| Formula | System | Functional | ⁶⁹Ga nuclear quadrupole coupling eQV_zz/h [MHz] | Site spin magnetisation (Voronoi-cell integration) [electrons] |
|---|---|---|---|---|
| hexagonal GaN | manganese-for-gallium substitution, charge +2, spin 1, about C3v symmetry, nucleus: Ga with 4 N at 1.94 to 1.96 Å, 5.53 Å from the atom with the most spin, mean of 3 alike | DD-PBE0 on HSE06 geometries | 5.81 | 0.000 |